Computed values

formula & symmetry & theory & remark & result \\
\hline
film of orthorhombic BiTi$_{8}$O$_{7}$(010) on TiSi$_{2}$(111) (Fddd) & - & r²SCAN+rVV10 & - & work of separation 1.52 J/m²; shortest distance across 2.55 Å; contact potential -1.34 eV \\
Al$_{x}$Ga$_{1-x}$N (x = 0.375)/AlN heterojunction, coherently strained to (0001)-oriented Al$_{0.375}$Ga$_{0.625}$N & - & HSE06+SOC & this method failed a lab check: barrier for holes & hole barrier from the first layer into the second 0.306 eV \\
tetragonal CdGeIn$_{2}$N$_{4}$ & No. 121 & an estimate of the branch point (r²SCAN) & - & height of the branch point above the valence-band top 1.44 eV \\
R3m Sb2TeSe2(0001) on R-3c Al2O3(0001) & - & r²SCAN+rVV10 & - & work of separation 0.418 J/m²; shortest distance across 3.01 Å; interface dipole -0.882 eV \\
hexagonal MgTe(11-20)/orthorhombic Gd$_{3}$GaO$_{6}$(110) stack & - & r²SCAN+rVV10 with HSE06 band edges & 4f levels left out & valence offset (film less substrate) 1.68 eV; conduction offset (film less substrate) -0.529 eV \\
film of monoclinic Al$_{2}$O$_{3}$(100) on mullite-type Bi$_{2}$Al$_{4}$O$_{9}$(100) & - & r²SCAN+rVV10 & - & work of separation 0.176 J/m²; shortest distance across 3.10 Å; interface dipole -0.115 eV \\
film of tetragonal SrWO$_{4}$(001) on trigonal Rb$_{2}$PtC$_{2}$(10-10) & - & r²SCAN+rVV10 & - & work of separation 0.227 J/m²; shortest distance across 3.05 Å; interface dipole 0.654 eV \\
film of hexagonal Cr$_{2}$AlC(0001) on fcc Rh(111) & - & r²SCAN+rVV10 & - & work of separation 6.70 J/m²; shortest distance across 2.56 Å; contact potential -0.337 eV \\
monolayer Bi2Se3 on Os(0001) & - & r²SCAN+rVV10 & the sheet didn't stay whole & unrelaxed work of separation 3.68 J/m²; spacing 2.18 Å; work function of the contact 5.49 eV; change of vacuum level on adding the sheet -0.274 eV \\
film of β-ZrMo$_{2}$O$_{8}$(001) on cubic InSb(110) & - & r²SCAN+rVV10 & - & work of separation 0.432 J/m²; shortest distance across 2.21 Å; interface dipole 0.665 eV \\
F-43m InSb(110) on Fddd BaAu2P4(001) & - & r²SCAN+rVV10 & - & shortest distance across 2.55 Å \\
bcc Nb(110) contact on thortveitite-type In$_{2}$Si$_{2}$O$_{7}$(110) & - & r²SCAN+rVV10 with HSE06 band edges & this method failed a lab check: a barrier's change between two metals on one substrate & electron barrier 0.179 eV; hole barrier 4.60 eV \\
Dy/InAlP$_{2}$(001) interface & - & r²SCAN & - & interface energy -2.91 J/m² \\
film of rhombohedral ZnCO$_{3}$(10-14) on X$_{1}$-La$_{2}$SiO$_{5}$(10-1) & - & r²SCAN+rVV10 & - & work of separation 1.07 J/m²; shortest distance across 1.89 Å; interface dipole 0.913 eV \\
Fm-3m AgBr(100) on Fm-3m NaCl(100) & - & r²SCAN+rVV10 & - & work of separation 0.501 J/m²; shortest distance across 2.86 Å; interface dipole 0.877 eV \\
CdZn3Se4 & P-43m & r²SCAN & - & bulk modulus 61 GPa \\